DFT results

MgO2 (space group Pa-3), P substituting for Mg, 1 in 8
functional: PBEsol
net spin moment of the cell: 2.999 μB
largest spin moment on one atom: 0.264 μB

Cu3Fr3As2 (space group R-3m), Ge incorporated on the As sublattice, substituted fraction x = 1/8
functional: r2SCAN
net spin moment of the cell: 1 μB
largest spin moment on one atom: 0.156 μB

MnVCa2O7 (space group Cm), neutral O-site vacancy (site 3 of 5), supercell size: 33 atoms
functional: optB88-vdW
net spin moment of the cell: 8 μB
largest spin moment on one atom: 2.555 μB

Sn6SiO8 (space group I-4m2), Bi substituting for Sn, 1 in 12
functional: MS-PBEl
remark: doubtful
net spin moment of the cell: 0.333 μB
largest spin moment on one atom: 0.099 μB

Ba2Ga4PSe7 (space group C222), close pair
functional: r2SCAN
net spin moment of the cell: 2 μB
largest spin moment on one atom: 0.445 μB
interaction energy of the pair (negative for attraction): 0.009 eV

MoCaSr2O6 (space group P21/c), vanadium incorporated on the Mo sublattice, substituted fraction x = 1/4
functional: PBEsol
net spin moment of the cell: 1 μB
largest spin moment on one atom: 0.196 μB

RuLaBa2O6 (space group P-1), Lu incorporated on the Ba sublattice, 12.5% Lu doping
functional: WC
remark: not the ground state
net spin moment of the cell: 11 μB
largest spin moment on one atom: 1.823 μB

two-layer pseudowollastonite (CaSiO3) (space group C2/c), Hf substituting for Ca (site 2 of 2), 1 in 6
functional: r²SCAN+D3(BJ)
net spin moment of the cell: 2 μB
largest spin moment on one atom: 0.629 μB

TiBaO3 (space group C2221), Ca incorporated on the Ti sublattice (site 1 of 2), substituted fraction x = 1/6
functional: r2SCAN
remark: doubtful
net spin moment of the cell: 2 μB
largest spin moment on one atom: 0.497 μB

SnMnS4, neutral Mn-site vacancy in a sheet, supercell size: 36 atoms
functional: r2SCAN
net spin moment of the cell: 11 μB
largest spin moment on one atom: 3.176 μB

BaLa2ZnO5 (space group I4/mcm), Au substituting for Zn, 1 in 4
functional: r²SCAN+D3(BJ)-ATM
net spin moment of the cell: 1 μB
largest spin moment on one atom: 0.247 μB

ZnSr2O2I2 (space group C2/m), Se incorporated on the I sublattice, substituted fraction x = 1/12
functional: rVV10
net spin moment of the cell: 1.001 μB
largest spin moment on one atom: 0.370 μB

Zn7V (space group Fm-3m), Ga incorporated on the Zn sublattice (next to 12 Zn), substituted fraction x = 1/28
functional: LDA
remark: doubtful
net spin moment of the cell: 0.000 μB

AlGa6CN6 (space group C2), middle dopant–dopant configuration
functional: r2SCAN
remark: doubtful: the moment doesn't fit the electron count, so bands are partly filled on this k-mesh
net spin moment of the cell: 1.803 μB
largest spin moment on one atom: 0.343 μB

AlSc4YN6 (space group Cm), neutral Sc-site vacancy (site 4 of 4), supercell size: 24 atoms
functional: LDA
remark: doubtful
net spin moment of the cell: 0.405 μB
largest spin moment on one atom: 0.208 μB

bixbyite In2O3 (space group Ia-3), Ag incorporated on the In sublattice (site 1 of 2), substituted fraction x = 1/16
functional: r²SCAN+D3(BJ)-ATM
net spin moment of the cell: 2 μB
largest spin moment on one atom: 0.760 μB

GaIn5P2As4 (space group P3m1), neutral As-site vacancy (site 2 of 4), supercell size: 48 atoms
functional: PBEsol
remark: doubtful
net spin moment of the cell: 0.333 μB
largest spin moment on one atom: 0.026 μB

TaTe4 (space group P4/mcc), vanadium incorporated on the Ta sublattice, substituted fraction x = 1/8
functional: PBEsol+U
remark: doubtful: the moment doesn't fit the electron count, so bands are partly filled on this k-mesh
net spin moment of the cell: 1.676 μB
largest spin moment on one atom: 1.970 μB

β-TeO3, Ru incorporated on the Te sublattice, substituted fraction x = 1/8
functional: r2SCAN
net spin moment of the cell: 2.001 μB
largest spin moment on one atom: 1.259 μB

Sr2LaTaO6 (space group P21/c), neutral Ta-on-La antisite, 40-atom cell
functional: mBEEF
remark: doubtful: the moment doesn't fit the electron count, so bands are partly filled on this k-mesh
net spin moment of the cell: 0.884 μB
largest spin moment on one atom: 0.552 μB

geikielite (MgTiO3) (space group R-3), Au substituting for Ti, 1 in 14
functional: r²SCAN+rVV10
net spin moment of the cell: 1 μB
largest spin moment on one atom: 0.424 μB

CaSeO3 (space group P21/c), Sb incorporated on the Se sublattice, substituted fraction x = 1/8
functional: LDA
net spin moment of the cell: 1 μB
largest spin moment on one atom: 0.220 μB

La5Ru3Ga2 (space group I213), Zn substituting for Ga, 1 in 8
functional: r2SCAN
remark: doubtful
net spin moment of the cell: 0.995 μB

Sr2CN2F2 (space group P-3m1), O incorporated on the F sublattice, substituted fraction x = 1/8
functional: HLE17
net spin moment of the cell: 1.017 μB
largest spin moment on one atom: 0.224 μB